When monoclinic HZO [Pc] (-3% biaxial strain in the (001) plane) is calculated with DFT (PBEsol) (remark: doubtful), the harmonic mean of the directional hole effective masses is 1.335 m₀. When R-phase bismuth ferrite (+3.6% biaxial strain in the (0001) plane, other dimensions held) is calculated with mBJ, the harmonic mean of the directional hole effective masses is 2.689 m₀ and the maximum spin magnetic moment on a single atom is 4.012 μB. In experiments on unstrained BiFeO3 (R3c), the ordered moment is 3.8 μB (for Fe, approximate). We ran DFT (PBE) on tetragonal Ba₂O₉SrTi₃ [P4mm] (-2.4% biaxial strain in the (001) plane) and found that its harmonic mean of the directional hole effective masses is 1.555 m₀, its E(ε) − E(0) is 10.73 meV/atom and its average in-plane normal stress (+ tensile, − compressive) is -4.934 GPa. We ran WC on cubic perovskite CaHfO3 [Pm-3m] (remark: doubtful) and found that its harmonic mean of the directional hole effective masses is 1.264 m₀. We ran rev-vdW-DF2 on monoclinic Se₅Te₃W₄ [Cm] (+0.8% biaxial strain in the (100) plane) and found that its harmonic mean of the directional hole effective masses is 0.876 m₀. When rhombohedral GaN₂Sc [R3̄m] is calculated with TPSS, the harmonic mean of the directional hole effective masses is 0.636 m₀. We ran r2SCAN+D3(BJ) on trigonal GaInS₂ [P3m1] and found that its harmonic mean of the directional hole effective masses is 0.401 m₀. When RbScHf2O6 [Amm2] (at 7.5 GPa) is calculated with DFT (PBE), the harmonic mean of the directional hole effective masses is 1.779 m₀.